First-principles data

- ZrO2, orthorhombic Pbca, antipolar, V_O site fraction 3.12%, uncompensated, clamping: polar-phase (111) plane at -2% biaxial strain, orientation: lowest in energy for this phase, cell: Zr32O62: r2SCAN (remark: not checked against measurements) shortest edge length of the pseudo-cubic unit cell 5.017 Å, second-longest pseudocubic lattice parameter 5.043 Å, longest pseudocubic lattice parameter 5.232 Å
- yttrium aluminum garnet (Y3Al5O12), Nb atom occupying an Al lattice site, lattice site of multiplicity 16 and Wyckoff letter a, bonded to 6 O, bond lengths averaging 1.92 Å: HSE06 (remark: a charge may not be stable; the carriers may be the host's own) minimum stable charge q_min -2 e
- Al(MeCp)I2 adsorbed on Al-terminated D023-ZrAl3(110): r²SCAN+rVV10//rev-vdW-DF2 (remark: the same calculation in rev-vdW-DF2 missed its lab check; some starts fell apart, so it may be short-lived) adsorption energy, with more negative values meaning stronger binding -2.45 eV, E_f (vs. Al(s), CH4(g), HI(g), H2(g)) 2.52 eV
- substitutional Mg on the Al sublattice at the Σ5 (310)/[001] STGB in θ-CuAl2, Al substitutional site, 2.3 Å off the boundary plane, 1 solute/0.91 nm²: r2SCAN (remark: not checked against measurements) E_seg vs. substitutional solute in bulk CuAl2 (E_seg < 0: segregation favored) 0.06 eV
- chd adsorbed on Mo(110) precovered with 3.6 N(CH3)2 per nm², 1.12 nm² cell, chd: 1,3-cyclohexadiene: RPBE//rev-vdW-DF2 (remark: the same calculation in rev-vdW-DF2 missed its lab check on clean surfaces; the layer rearranges into a higher form than its reference, and a lower one may exist) adsorption energy, with more negative values meaning stronger binding 1.32 eV, coverage-induced change in adsorption energy from the clean surface (positive if weaker) 2.33 eV
- baddeleyite (ZrO2), Ga atom occupying a Zr lattice site, charge +1, spin 1, about C1 symmetry, nucleus: Zr with 7 O at 2.06 to 2.27 Å, 3.72 Å from the atom with the most spin: HSE06 (remark: a lower, rearranged state exists) ∫(ρ↑ − ρ↓) dV over the atom's Voronoi cell -0.021 electrons, integrated s spin density inside the atomic PAW sphere -0.004 electrons, PAW-sphere p spin population of the atom -0.001 electrons, d-orbital spin population in the atom's PAW sphere -0.016 electrons
- isolated slab with 8 metal-atom layers built from bulk P42/nmc Hf0.5Zr0.5O2 in the (100) orientation, 1 O replaced (2 Cl for each) per 37 Å² surface cell per side, layer-by-layer Hf/Zr ordering, indices of the 3.6 × 3.6 × 5.2 Å bulk cell: r²SCAN+rVV10 (remark: not checked against measurements) (d_1,2 − d_bulk)/d_bulk for cation planes numbered from the surface (mean over both sides of the slab) -13.7 %, (d_2,3 − d_bulk)/d_bulk for cation planes numbered from the surface (mean over both sides of the slab) 8.3 %, (d_3,4 − d_bulk)/d_bulk for cation planes numbered from the surface (mean over both sides of the slab) -2.8 %, (d_4,5 − d_bulk)/d_bulk for cation planes numbered from the surface (mean over both sides of the slab) 2.0 %
- aqueous-phase oxidation of Si(OH)2-Si at its Si-Si bond (edge site, H-passivated Si10 cluster, (100) model) by H2O2 with F⁻, 1 mol dm⁻³ preassociated etchant, 3 further water molecules treated explicitly, oxidation in more than one elementary step: ωB97M-V/SMD//B3LYP-D4 (remark: this method missed its lab check) Gibbs energy of activation at 25 °C taken as the largest increase from the reactants or any preceding minimum 61.0 kJ/mol, base-10 logarithm of the per-bond Eyring rate in s⁻¹ at 25 °C and a pre-associated etchant concentration of 1 mol L⁻¹ 2.1
- bixbyite Y2O3, vacancy–Si complex (V_O–Si_Y), charge state +3, at the Y site coordinated by 6 O at 2.25–2.33 Å: r2SCAN Bader atomic charge at a single Y site (distance to defect centre: 4.6 Å) 2.20 e
- TaC(001)/monoclinic HfO2(001)/TaC(001), O atom (bonded to 3 Hf at 2.11 to 2.25 Å and 1 Ta at 2.23 Å; 3.8 Å from the defect's centre; 2.2 Å into the monoclinic HfO2(001) from the electrode's outer plane) at an O vacancy (2.1 Å into the monoclinic HfO2(001) from the electrode's outer plane) in a stack: LAK ΔSCF on r²SCAN geometries (remark: atoms' shifts narrowly missed their lab check; one small model of the interface; the stack has a lower, rebuilt form; atoms move off their sites; the oxide's binding energies are probably too high) O 1s core-electron binding energy (CEBE) from the Fermi level, with one-line calibration to experiment 531.16 eV
- reaction CuO(iPr-amd)* → CuO* + iPr-amd* on Cu(111), iPr-amd: N,N'-diisopropylacetamidinate: harmonic transition-state theory on optB88-vdW//rev-vdW-DF2 (remark: the same calculation in rev-vdW-DF2 missed its lab check on barriers; the saddle has no imaginary mode on a rigid slab) 200 °C forward rate constant, log10(k/s⁻¹) 3.4, 300 °C forward rate constant, log10(k/s⁻¹) 5.0, 400 °C forward rate constant, log10(k/s⁻¹) 6.1, log10 of the backward rate constant in site⁻¹ s⁻¹ at 300 °C and unit coverages 11.3
- orthorhombic PbZrO3, Co atom occupying a Zr lattice site: r2SCAN unpaired-electron count n_unp at a net charge of +7 2, unpaired-electron count n_unp at a net charge of -2 3, unpaired-electron count n_unp at a net charge of -5 0.0, μ_Co in the PAW sphere at defect charge state q = +7 0.99 μ_B, μ_Co in the PAW sphere at defect charge state q = -2 2.68 μ_B
- bare amorphous Al2O3, ligand transfer O* + Hacnac → O-H* + acnac* (acnac = 4-iminopent-2-en-2-olate), which hands acnac to a top Al atom (originally bonded to 3 O), 1.11 nm² cell: r²SCAN+rVV10 (remark: one patch of a glass that a learned potential made) O-Al separation at the saddle point (bond formed in the reaction) 1.76 Å, H-O separation at the saddle point (bond formed in the reaction) 1.14 Å, hydrogen-nitrogen distance in the transition-state geometry, for the bond that breaks 1.36 Å, lower limit of the imaginary vibrational frequency at the transition state 305 cm⁻¹
- the reaction Ru(chd)(CO)3* → Ru(cyclo[CH2CHCHCHCHCH])(CO)3* + H* on Al-terminated RuAl(100) precovered with 1.9 CH3CH(CH2)CH3 per nm², 1.61 nm² cell, chd: 1,3-cyclohexadiene: optB88-vdW//rev-vdW-DF2 (remark: the same calculation in rev-vdW-DF2 missed its lab check on clean surfaces' barriers; any barrier to entering the layer is left out) apparent activation energy relative to the gas-phase reactant -0.52 eV
- Ti2AlC [P63/mmc], Ga atom occupying a C lattice site: PBEsol on r²SCAN geometries (remark: not checked against measurements) Ga impurity formation energy, referenced to bulk Ga and diamond 4.81 eV
- Mg at the fcc Ir Σ9 (114)[1-10] symmetric tilt GB, solute concentration at the boundary of 1 atom/1.25 nm²: r2SCAN (remark: not checked against measurements; the parted cell's thin grains changed as it relaxed) surface binding energy of the solute relative to a substitutional site in bulk Ir, negative for binding, at the most stable site on either fracture surface -1.43 eV
- 4H-SiC [P63mc], Hg on Si's site, 4H polytype, charge 0, spin 1, on the hexagonal site of Si, about Cs symmetry, nucleus: Si with 4 C at 1.84 to 1.88 Å, 1.84 Å from the atom with the most spin: PBEsol on HSE06 geometries ∫(ρ↑ − ρ↓) dV over the atom's Voronoi cell 0.005 electrons
- Al+V co-substituted Hf0.5Zr0.5O2 with the tetragonal P42/nmc structure (cation-site fractions: 9.38% Al, 9.38% V), stress-free, Hf13Zr13Al3V3O64 SQS supercell, one configuration: PBEsol (remark: the same calculation in r2SCAN+rVV10 missed its lab check; the tetragonal cell is distorted, and is tetragonal only on average) energy relative to the polar o-phase (Pca2_1) -43.2 meV per formula unit
- SiO2 on Si(001) (model 3), Si dangling bond (backed by three Si, a centre of the Pb family) near the interface, 0.9 Å into the Si from interface 1, total charge 0, reaction: Si-H + HF → Si-F + H2: r²SCAN+rVV10 + transition-state theory with a kT/h prefactor (remark: one path at one site in one model; not checked against measurements) base-10 logarithm of the zero-point-corrected forward rate in s⁻¹ at 125 °C -4.8, base-10 logarithm of the zero-point-corrected forward rate in s⁻¹ at 400 °C 2.7
- IrSi [Pnma], vacancy-assisted Ti migration, substitutional on the Ir site, paired with an Ir vacancy, b < a < c setting, chemical potentials limited by the elemental phases or spontaneous vacancy formation, competing compounds neglected: optB86b-vdW on r²SCAN geometries (remark: the same calculation in r2SCAN missed its lab check; an upper bound; diffusion in real samples may be far faster) activation energy of diffusion with equilibrium vacancies, Ir-rich 4.40 eV, activation energy of diffusion with equilibrium vacancies, Si-rich 3.10 eV
- oxygen vacancy near the a-Al2O3/a-SiO2 interface, 5.2 Å into the a-Al2O3 from interface 1: r2SCAN (remark: one site in one model; a metastable level in HSE06; includes a wider rearrangement of the stack; the carrier is trapped on other atoms nearby; the same calculation in HSE06 missed its lab check) defect level (+1/0) above E_V of a-Al2O3 3.36 eV
- clean monoclinic HfO2(-111) surface, one impact of a neutral 25 eV N atom, perpendicular incidence, aimed 0.1 Å off the highest Hf atom, path 1.69 Å from O (at the top) and 0.10 Å from Hf (0.9 Å below the top), substrate at 0 K, at maximum force on the projectile: r²SCAN molecular dynamics (remark: one trajectory, not a mean) force acting on the projectile 86.7 eV/Å, projectile–nearest Hf distance 1.21 Å, depth z of the projectile (z = 0 at the topmost host atom, z > 0 below) -0.28 Å, projectile kinetic energy 0.34 eV
- (101) face of alpha-cristobalite (SiO2) bearing 4.9 NH2 groups per square nanometer, O atom (bonded to N of the surface) of reacted O3 (split into H2NO (with NH2 from the slab, with no bond to the surface) and O2 (on Si)), adsorbate coverage of 0.61 per nm²: r²SCAN ΔSCF on r²SCAN+rVV10 geometries (remark: not checked against measurements; one of several forms of this termination; the surface is metastable, as it has a lower form; other products may be lower; less sure, as electrons probably drifted into a level that the hole pulls down) O 1s binding energy shift relative to O bonded to O in gas-phase O3 -4.10 eV, final-state part of ΔBE(O 1s) vs. O bonded to O in O3(g) -2.21 eV
- lone Mg adatom at an A-type step edge on the Mg(0001) surface: r²SCAN+rVV10 energy change on moving from the terrace to the foot of the step -0.779 eV
- Zn2SnO4 [P4122], Ag interstitial: r2SCAN (remark: the spin is unsure; a lower state may be missing; the guest may have taken a host atom's site) unpaired-electron count n_unp at a net charge of +4 1, μ_Ag in the PAW sphere at defect charge state q = +4 0.27 μ_B
- Sc,W co-doped antipolar orthorhombic Pbca HfO2 with 6.25% Sc and 3.12% W on the cation sites, stress-free, Hf29Sc2WO64 SQS supercell, one configuration: r²SCAN+rVV10 ECN(O) 3.4, d_mean(O), bond length 2.123 Å
- amorphous In-Ga mixed oxide with a molar In-to-Ga ratio of 3:1, O atom (bonded to 3 In and 1 Ga; 3.37 Å from the defect) at an O vacancy holding one H (charge +1; as H on metal; the missing O was bonded to 3 In and 1 Ga; nearest metals Ga at 1.8 Å, In at 2.2 Å, In at 2.3 Å, In at 2.8 Å and Ga at 3.4 Å): r2SCAN (remark: such values missed their lab check; a learned potential made the glass) electric quadrupole coupling constant C_Q of the O-17 nucleus -3.22 MHz, electric-field-gradient (EFG) asymmetry η 0.77
- the aqueous reaction CH3C(O)OOH + SiH(NH2)2(SiH3) → CH3COOH + SiH(NH2)2(OSiH3), undissociated molecules at 1 mol/L in pure water, no explicit solvent: ωB97M-V/SMD//B3LYP-D4 (remark: checked against only a few measurements) change in Gibbs energy on reaction at 25 °C -547.9 kJ/mol, electronic reaction energy -558.0 kJ/mol
- β-Si3N4(10-10) with 4.5 × 10¹⁴ NH2/cm² and 4.5 × 10¹⁴ NH/cm², etch step (*N)SiF3 + HCl(g) → *NH + SiClF3(g) (HCl breaking the last Si-N back bond; once the site has reacted with 2 HF; the site also has a dative bond to *NH2), lateral cell size: 1.32 nm²: r²SCAN+rVV10 zero-point energy correction to the reaction energy from separated reactants to separated products 0.06 eV
- S on N's site with added H near the interface of Al2O3 on GaN(0001), Ga-face GaN(0001)/Al2O3, interface no. 1, 4.1 Å on the GaN side: HISS (remark: one site in one model; shallow levels aren't counted; its depth differs with its charge) stable charge state at the VBM of GaN 2 e, stable charge state at the CBM of GaN 0.00 e
- uncoated rutile-phase TiO2(110), ordered monolayer of the carboxylic acid C12H22O2 (R-COOH → RCOO* + H*, R = undec-10-enyl, H* on a surface anion): rev-vdW-DF2 (remark: not checked against measurements; sensitive to the slab's thickness; a small difference, which magnifies errors; at one density or more, not every molecule is bonded to the surface; at one density or more, protons moved, so the layer isn't quite the equation's product) energy change per molecule added on taking the packing density from 3.49 to 5.23 per nm² (negative if energy is released) -1.6 eV
- amorphous In-Ga mixed oxide with a molar In-to-Ga ratio of 1:5, Ga atom (bonded to 4 O; 2.87 Å from the defect) at an O vacancy holding one H (charge +1; as H on metal; the missing O was bonded to 1 In and 2 Ga; nearest metals Ga at 1.6 Å, In at 2.3 Å, Ga at 2.7 Å, Ga at 2.9 Å and Ga at 3.2 Å): HSE06 on r²SCAN geometries (remark: such values missed their lab check; a learned potential made the glass; includes a lasting rearrangement of the glass) ⁷¹Ga quadrupolar coupling constant C_Q 26.5 MHz